First-principles data

## beta-Si₃N₄, pair made of a missing N atom and Si on the N site (VN–SiN), charge -1, spin 1/2, on the N site with 3 Si at a mean 1.74 Å and the N site with 3 Si at a mean 1.74 Å, about C1 symmetry, nucleus: N with 3 Si at 1.71 to 1.76 Å, 1.76 Å from the atom with the most spin
r²SCAN on HSE06 geometries results
remark: this charge is never the stable one
quadrupole coupling eQVzz/h of ¹⁴N: -2.50 MHz
net spin on the atom (in its Voronoi cell): 0.023 electrons

## wurtzite AlN (P63mc), N on Al's site, charge -1, spin 1/2, about Cs symmetry, nucleus: N with 1 N at 1.45 Å and 3 Al at 1.92 to 2.06 Å, 1.45 Å from the atom with the most spin, mean of 2 alike
r²SCAN on HSE06 geometries results
quadrupole coupling eQVzz/h of ¹⁴N: 4.58 MHz
net spin on the atom (in its Voronoi cell): 0.107 electrons

## Si2N2O (Cmc21), F on O's site next to a vacancy of N, charge -1, spin 1/2, about C1 symmetry, nucleus: N with 3 Si at 1.69 to 1.82 Å, 1.82 Å from the atom with the most spin
r²SCAN on HSE06 geometries results
quadrupole coupling eQVzz/h of ¹⁴N: -1.94 MHz
net spin on the atom (in its Voronoi cell): 0.051 electrons

## monoclinic HfO2 (P21/c), interstitial N, charge +2, spin 1/2, about C1 symmetry, nucleus: N with 2 O at 1.35 to 1.36 Å and 4 Hf at 2.40 to 2.93 Å, part of the defect and with the most spin
r²SCAN on HSE06 geometries results
quadrupole coupling eQVzz/h of ¹⁴N: 5.17 MHz
net spin on the atom (in its Voronoi cell): 0.661 electrons

## GaN, pair made of a missing Ga atom and Ga-site B (VGa–BGa), charge 0, spin 3/2, about C1 symmetry, nucleus: N with 3 Ga at 1.92 to 1.93 Å, 3.61 Å from the atom with the most spin
r²SCAN on HSE06 geometries results
quadrupole coupling eQVzz/h of ¹⁴N: 3.44 MHz
net spin on the atom (in its Voronoi cell): 0.755 electrons

## α-Al₂O₃ (R-3c), pair made of a missing O atom and O-site N (VO–NO), charge +2, spin 1/2, about C1 symmetry, nucleus: N with 4 Al at 1.86 to 2.21 Å, part of the defect and with the most spin
r²SCAN on HSE06 geometries results
quadrupole coupling eQVzz/h of ¹⁴N: 5.42 MHz
net spin on the atom (in its Voronoi cell): 0.804 electrons

## diamond cubic Si (Fd-3m), interstitial N, charge 0, spin 1/2, about Cs symmetry, nucleus: N with 3 Si at 1.73 to 1.78 Å, part of the defect, 1.73 Å from the atom with the most spin
hybrid DFT (HSE06) results
quadrupole coupling eQVzz/h of ¹⁴N: -2.50 MHz
field-gradient asymmetry η: 0.75
net spin on the atom (in its Voronoi cell): 0.022 electrons
net s spin on the atom (in its PAW sphere): 0.002 electrons
net p spin on the atom (in its PAW sphere): 0.010 electrons

## BN (F-43m), pair made of a missing N atom and a missing B atom (VN–VB), charge +1, spin 1/2, about Cs symmetry, nucleus: N with 4 B at 1.56 to 1.58 Å, 2.44 Å from the atom with the most spin, mean of 2 alike
r²SCAN on HSE06 geometries results
quadrupole coupling eQVzz/h of ¹⁴N: 0.24 MHz
net spin on the atom (in its Voronoi cell): 0.039 electrons

## cassiterite (SnO₂), O-site N (NO), charge +2, spin 1/2, about C1 symmetry, nucleus: N with 1 O at 1.40 Å and 2 Sn at 2.06 to 2.25 Å, part of the defect and with the most spin
r²SCAN on HSE06 geometries results
remark: this charge is never the stable one
quadrupole coupling eQVzz/h of ¹⁴N: -5.10 MHz
net spin on the atom (in its Voronoi cell): 0.780 electrons

## ZnGaInO₄ (P2/m), pair made of Zn on the Ga site and O-site N (ZnGa–NO), Ga and Zn ordered in rows, charge +3, spin 1/2, on the O site with 1 Ga and 3 In at a mean 2.15 Å, about C1 symmetry, nucleus: N with 2 O at 1.34 to 1.35 Å and 1 In at 2.28 Å, part of the defect and with the most spin
r²SCAN on HSE06 geometries results
quadrupole coupling eQVzz/h of ¹⁴N: 4.83 MHz
net spin on the atom (in its Voronoi cell): 0.608 electrons

## β-Ga₂O₃, pair made of O-site N and O-site N (NO–NO), charge +1, spin 1/2, on the O site with 3 Ga at a mean 1.87 Å and the O site with 3 Ga at a mean 1.87 Å, about C2h symmetry, nucleus: N with 1 N at 1.37 Å and 3 Ga at 1.97 to 2.30 Å, part of the defect and with the most spin, mean of 2 alike
r²SCAN on HSE06 geometries results
remark: this charge is never the stable one
quadrupole coupling eQVzz/h of ¹⁴N: -3.72 MHz
net spin on the atom (in its Voronoi cell): 0.371 electrons

## anatase TiO₂ (I4₁/amd), O-site N (NO), charge +2, spin 1/2, about Cs symmetry, nucleus: N with 1 O at 1.37 Å and 3 Ti at 1.97 to 2.69 Å, part of the defect and with the most spin
hybrid DFT (HSE06) results
remark: this charge is never the stable one; the sign means little, as η is near 1
quadrupole coupling eQVzz/h of ¹⁴N: -4.78 MHz
field-gradient asymmetry η: 1

## α-quartz SiO₂, pair made of O-site N and Si-site C (NO–CSi), charge 0, spin 1/2, about C1 symmetry, nucleus: N with 1 C at 1.43 Å and 1 Si at 1.74 Å, part of the defect and with the most spin
r²SCAN on HSE06 geometries results
quadrupole coupling eQVzz/h of ¹⁴N: -5.63 MHz
net spin on the atom (in its Voronoi cell): 0.846 electrons